When Ti₂VBi intermetallic (space group P4/mmm, tetragonal) is calculated with DFT-r2SCAN, the near-Fermi-level density of states (DOS, window half-width ≈ 0.4 eV) is 0.880 states/eV per atom.
When L12 Ni3Sn (space group Pm-3m) (+1.6% uniaxial strain along [001], other dimensions held) is calculated with HISS, the near-Fermi-level density of states (DOS, window half-width ≈ 0.2 eV) is 0.292 states/eV per atom, the average band velocity magnitude at EF is 3.268 10⁵ m/s, the total energy per atom referenced to zero strain is 2.455 meV atom⁻¹ and the uniaxial stress (+ tensile, − compressive) is 4.141 GPa.
We ran HSEsol on CaReF₆ (calcium rhenium fluoride) (space group R3̄, rhombohedral) (+2% biaxial strain in (112̄0), no Poisson relaxation) and found that its theoretical band gap is 3.86 eV.
When BaSnWO6 (space group P312) (on the lattice of SrSnWO6) is calculated with DD-RSH-CAM, the theoretical band gap is 5.33 eV.
When GaSn intermetallic (space group P6̄m2, hexagonal) is calculated with DFT-HSE06 (remark: doubtful: it relaxed to a cell whose proportions differ from the given one's by over 8%), the theoretical band gap is 0.00 eV.
When Cs₂SrMnBr₆ (cesium strontium manganese bromide) (space group Fm3̄m, cubic) is calculated with DFT-HSE06, the mass density is 3.988 g cm⁻³, the average nearest-neighbor distance is 2.994 Å, the cell parameter a is 11.39 Å and the Mn-site bond length averaged over the 6 nearest neighbours is 2.696 Å.
When Sn3Pb2Si3 (space group Amm2) (at 3 GPa) is calculated with DFT-r2SCAN, the near-Fermi-level density of states (DOS, window half-width ≈ 0.2 eV) is 0.090 states/eV per atom.
When ordered Cd₀.₂₅Hg₀.₇₅Te₀.₅Se₀.₅ (space group C2, monoclinic) is calculated with DFT (LDA) (remark: doubtful: it includes the strain energy of another functional's geometry), the formation energy from the elements is -0.19 eV/atom.